TaV3Ga2C2 in P3m1
functional: MACE-MPA-0 (machine-learned potential)
shear modulus (Hill average): 103.0 GPa
Young's modulus (Hill average): 261.0 GPa
elastic constant C11: 330.7 GPa
elastic constant C12: 121.5 GPa
elastic constant C13: 132.2 GPa
elastic constant C33: 259.1 GPa